## gaseous ZnMe2(NH3), name: amminedimethylzinc
binary-encounter-Bethe (BEB) theory on Hartree-Fock orbitals with an ωB97M-V threshold results
remark: not checked against measurements
maximum total electron-impact ionization cross section: 12.4 Å²
energy of the electron-impact ionisation cross-section maximum: 76 eV

## gaseous TiS, name: titanium monosulfide
binary-encounter-Bethe (BEB) theory on Hartree-Fock orbitals with an ωB97M-V threshold results
remark: not checked against measurements; Hartree-Fock's electronic state may differ from DFT's
maximum total electron-impact ionization cross section: 9.40 Å²
energy of the electron-impact ionisation cross-section maximum: 50 eV

## gaseous WO(NH2)2, name: diamidooxotungsten
binary-encounter-Bethe (BEB) theory on Hartree-Fock orbitals with an ωB97M-V threshold results
remark: not checked against measurements; Hartree-Fock's electronic state may differ from DFT's
maximum total electron-impact ionization cross section: 11.4 Å²
energy of the electron-impact ionisation cross-section maximum: 78 eV

## gaseous W(N2), name: (dinitrogen)tungsten
binary-encounter-Bethe (BEB) theory on Hartree-Fock orbitals with an ωB97M-V threshold results
remark: not checked against measurements; its ionization threshold is unsure; Hartree-Fock's electronic state may differ from DFT's; a ground state's spin is unsure
maximum total electron-impact ionization cross section: 8.60 Å²
energy of the electron-impact ionisation cross-section maximum: 65 eV

## gaseous In(OAc)3, name: tris(acetato)indium
binary-encounter-Bethe (BEB) theory on Hartree-Fock orbitals with an ωB97M-V threshold results
remark: not checked against measurements
maximum total electron-impact ionization cross section: 23.3 Å²
energy of the electron-impact ionisation cross-section maximum: 94 eV

## gaseous MoF2Cl, name: chlorodifluoromolybdenum
binary-encounter-Bethe (BEB) theory on Hartree-Fock orbitals with an ωB97M-V threshold results
remark: not checked against measurements; Hartree-Fock's electronic state may differ from DFT's
maximum total electron-impact ionization cross section: 8.69 Å²
energy of the electron-impact ionisation cross-section maximum: 92 eV

## gaseous MnH(CO), name: carbonylhydridomanganese
binary-encounter-Bethe (BEB) theory on Hartree-Fock orbitals with an ωB97M-V threshold results
remark: not checked against measurements; Hartree-Fock's electronic state may differ from DFT's
maximum total electron-impact ionization cross section: 6.58 Å²
energy of the electron-impact ionisation cross-section maximum: 82 eV

## gaseous HfOI2, name: diiodooxohafnium
binary-encounter-Bethe (BEB) theory on Hartree-Fock orbitals with an ωB97M-V threshold results
remark: not checked against measurements; Hartree-Fock's electronic state may differ from DFT's
maximum total electron-impact ionization cross section: 14.9 Å²
energy of the electron-impact ionisation cross-section maximum: 62 eV

## gaseous HfH3(SH), name: trihydrido(sulfanyl)hafnium
binary-encounter-Bethe (BEB) theory on Hartree-Fock orbitals with an ωB97M-V threshold results
remark: not checked against measurements; Hartree-Fock's electronic state may differ from DFT's
maximum total electron-impact ionization cross section: 9.58 Å²
energy of the electron-impact ionisation cross-section maximum: 62 eV

## gaseous MoO2(OH), name: hydroxodioxomolybdenum
binary-encounter-Bethe (BEB) theory on Hartree-Fock orbitals with an ωB97M-V threshold results
remark: not checked against measurements; Hartree-Fock's electronic state may differ from DFT's
maximum total electron-impact ionization cross section: 8.09 Å²
energy of the electron-impact ionisation cross-section maximum: 97 eV

## gaseous GeCl2(NMe3), name: dichloro(trimethylamine)germanium
binary-encounter-Bethe (BEB) theory on Hartree-Fock orbitals with an ωB97M-V threshold results
remark: not checked against measurements
maximum total electron-impact ionization cross section: 19.8 Å²
energy of the electron-impact ionisation cross-section maximum: 71 eV

## gaseous Ru(NMe2)3, name: tris(dimethylamido)ruthenium
binary-encounter-Bethe (BEB) theory on Hartree-Fock orbitals with an ωB97M-V threshold results
remark: not checked against measurements; its ionization threshold is unsure; Hartree-Fock's electronic state may differ from DFT's
maximum total electron-impact ionization cross section: 28.6 Å²
energy of the electron-impact ionisation cross-section maximum: 77 eV

## gaseous TiPhCl3, name: trichloro(phenyl)titanium
binary-encounter-Bethe (BEB) theory on Hartree-Fock orbitals with an ωB97M-V threshold results
remark: not checked against measurements; Hartree-Fock's electronic state may differ from DFT's
maximum total electron-impact ionization cross section: 23.7 Å²
energy of the electron-impact ionisation cross-section maximum: 74 eV

## gaseous Rh(MeCp)(C2H4)2, name: bis(ethylene)(methylcyclopentadienyl)rhodium
binary-encounter-Bethe (BEB) theory on Hartree-Fock orbitals with an ωB97M-V threshold results
remark: not checked against measurements; Hartree-Fock's electronic state may differ from DFT's
maximum total electron-impact ionization cross section: 29.3 Å²
energy of the electron-impact ionisation cross-section maximum: 75 eV

## gaseous VMe, name: methylvanadium
binary-encounter-Bethe (BEB) theory on Hartree-Fock orbitals with an ωB97M-V threshold results
remark: not checked against measurements; Hartree-Fock's electronic state may differ from DFT's
maximum total electron-impact ionization cross section: 7.62 Å²
energy of the electron-impact ionisation cross-section maximum: 64 eV

## gaseous Pt(CO)3(NH3), name: amminetricarbonylplatinum
binary-encounter-Bethe (BEB) theory on Hartree-Fock orbitals with an ωB97M-V threshold results
remark: not checked against measurements; Hartree-Fock's electronic state may differ from DFT's
maximum total electron-impact ionization cross section: 17.1 Å²
energy of the electron-impact ionisation cross-section maximum: 86 eV